## K2Cd(SeO3)2 in R-3m, no. 166
DFT-r2SCAN results
gap slope with pressure: 93.0 meV/GPa
calculated gap slope with log volume: -4.55 eV
calculated least direct gap slope with log volume: 0.03 eV
hydrostatic bulk modulus: 48.9 GPa

## C14H14CuN4O8 in P-1, no. 2
r²SCAN+rVV10 results
gap slope with pressure: -18.7 meV/GPa
calculated gap slope with log volume: 0.37 eV
calculated least direct gap slope with log volume: -0.44 eV
hydrostatic bulk modulus: 19.8 GPa

## Hg2Br3F in C2/m, no. 12
r²SCAN+rVV10 results
gap slope with pressure: -317 meV/GPa
calculated gap slope with log volume: 2.46 eV
calculated least direct gap slope with log volume: 1.65 eV
hydrostatic bulk modulus: 7.8 GPa

## Na4Mn2O5 in Fddd, no. 70
r²SCAN+U results
gap slope with pressure: 24.0 meV/GPa
calculated gap slope with log volume: -2.05 eV
calculated least direct gap slope with log volume: -2.06 eV
log moment slope with log volume: 0.22
hydrostatic bulk modulus: 85.3 GPa